Calculated properties

AsBa2O6Ta in Fm-3m by MACE-MPA-0 (machine-learned potential) => energy of formation -2.61 eV per atom
FMg6NSiSn in F-43m, uniaxial strain ε = -2.4% along [111] by LDA+SOC => energy relative to the unstrained cell 3.345 meV/atom, uniaxial stress, positive in tension -2.897 GPa
Zr2WRu3Si3 in Amm2, +3% biaxial strain in the (001) plane, other dimensions held by DFT (r2SCAN) => density of states within about 0.2 eV of the Fermi level 0.596 states/eV per atom, energy relative to the unstrained cell 39.94 meV/atom, mean in-plane stress, positive in tension 13.12 GPa
Ag2CdGeSeTe3 in Cm by DFT (r2SCAN) => mean distance from the Te site to its 4 nearest neighbours 2.757 Å
Ge2Nb in Pnma by DFT-PBEsol => density of states within about 0.4 eV of the Fermi level 0.561 states/eV per atom, shear modulus (Hill average) 89.82 GPa, Young's modulus (Hill average) 224.1 GPa, Poisson's ratio (Hill average) 0.248, longitudinal speed of sound in a polycrystal 5.823 km/s, transverse speed of sound in a polycrystal 3.373 km/s
Br4Cs2F2Pb in C2/m by hybrid DFT (HSE06) => mean distance from the Pb site to its 2 nearest neighbours 2.116 Å
CoCu2O3 in Cmmm by DFT-PBEsol (remark: not the ground state) => density 6.644 g/cm³, mean distance to the nearest neighbour 1.934 Å, lattice constant a 3.915 Å, lattice constant b 10.83 Å, lattice constant c 2.758 Å, mean distance from the Co site to its 8 nearest neighbours 2.251 Å
O6Pd2Ti in P-31m by vdW-DF => lowest optical phonon at the zone centre (negative if imaginary) 161.3 cm⁻¹
CoFe4Ni2 in Fmm2, (001)-plane biaxial strain: +2% by DFT-PBEsol => density of states within about 0.2 eV of the Fermi level 0.937 states/eV per atom, spin polarisation near the Fermi level -31.30 %, largest spin moment on one atom 2.665 μB, energy relative to the unstrained cell 8.853 meV/atom, mean in-plane stress, positive in tension 6.447 GPa
BaCaMn4Sb4 in Pm, at the lattice parameters of BaCaMn4Bi4 by DFT-PBEsol => density of states within about 0.2 eV of the Fermi level 0.654 states/eV per atom, spin polarisation near the Fermi level -13.85 %, largest spin moment on one atom 3.658 μB
Pd2Yb in Fd-3m by DFT (r2SCAN) (remark: doubtful: two programs disagree under PBEsol) => energy of formation -0.93 eV per atom
AuCl3 in P21/c, uniaxial strain ε = -1.5% along [100] by GAM => theoretical band gap 1.35 eV